decomposition of adsorbed Ti(HI)NI2 to adsorbed TiNI2 and adsorbed HI on N/Ti-terminated TiN(100) by rev-vdW-DF2 -> Ti-I distance in the transition state (breaking bond) 3.52 Å, magnitude of the transition state's imaginary frequency (rigid slab) 22 cm-1, net Bader charge on the adsorbate in the transition state -0.77 e, zero-point correction to the forward barrier -0.01 eV